Calculated properties

VWFe4Al2 (P4/mmm), periodic 1/1 multilayer by PET-OMat-S (machine-learned potential) => V/N 12.1 Å³ per atom
SnPbSi2CGe3 (Pm), periodic 2/2 multilayer by PBEsol => V/N 22.5 Å³ per atom
PdNiSTe (P3m1) by PBE => V/N 17.8 Å³ per atom
ordered Mg0.25Zn0.25Cd0.5O (P-4m2), periodic 2/2 multilayer by PBEsol => V/N 13.9 Å³ per atom
Nb4AlGaC2 (P-3m1), 2 + 2 superlattice by PBE => V/N 14.6 Å³ per atom
TiSnO4 (Cmmm), periodic 3/3 multilayer by LDA => V/N 10.9 Å³ per atom
YTiC4 (Pmmm) by PBE => V/N 9.6 Å³ per atom
ZrTiSiGe (Pm) by PBEsol => V/N 16.5 Å³ per atom
TaNbO4F2 (Pmmm), 3 + 3 superlattice by SevenNet-l3i5 (machine-learned potential) => V/N 15.7 Å³ per atom
Au2Pd2In3Sn (Pmm2) by PBE => V/N 20.6 Å³ per atom
ordered ZnSe0.5S0.5 (P3m1), periodic 4/4 multilayer by PET-OMat-S (machine-learned potential) => V/N 21.9 Å³ per atom
ordered AlAs0.5Sb0.5 (R3m) by PET-OMat-S (machine-learned potential) => V/N 26.8 Å³ per atom
Ca2PbSn5 (Pmmm) by PBEsol => V/N 26.3 Å³ per atom
ordered Na2Si0.5Ge0.5O3 (Cm), periodic 1/1 multilayer by MACE-MPA-0 (machine-learned potential) => V/N 13.9 Å³ per atom
AlGaCO (R3m), periodic 2/2 multilayer by MACE-MPA-0 (machine-learned potential) => V/N 12.3 Å³ per atom
ordered BTa0.5Nb0.5O4 (Pmma), periodic 2/2 multilayer by SevenNet-0 (machine-learned potential) => V/N 9.2 Å³ per atom